Simulation summary

Formula & Case & Functional & Ti-O Wiberg bond order (bond to the leaving group) & Intrinsic atomic orbital charge on the central Ti [e] & Intrinsic atomic orbital charge on the leaving O [e] \\
\hline
the third transition state in the aqueous cleavage of the Ti-O bond of TiF3-OSi(OH)3 (a cluster model of a silicate of Ti) by HF with H3O⁺ & 3 further explicit waters, etchant at 1 mol/L, its parts already together, a path on which the metal first binds the new group; at this point: Ti-O breaks & ωB97M-V/SMD//B3LYP-D4 & 0.03 & 1.71 & -0.91 \\